Simulation summary

When a Se atom occupying an O lattice site (SeO) in ferroelectric orthorhombic hafnium(IV) oxide (lattice site of multiplicity 4 and Wyckoff letter a, bonded to 3 Hf and 1 O, bond lengths averaging 2.21 Å) is calculated with DFT (r2SCAN) (remark: this charge state isn't settled), the distance from the Se atom to its nearest neighbour, Hf (charge -1) is 2.46 Å, the displacement of the Se atom from the lattice site (charge -1) is 0.41 Å, the distance from the Se atom to its nearest neighbour, Hf (charge -2) is 2.46 Å, the displacement of the Se atom from the lattice site (charge -2) is 0.40 Å, the distance from the Se atom to its nearest neighbour, Hf (charge -3) is 2.49 Å and the displacement of the Se atom from the lattice site (charge -3) is 0.44 Å.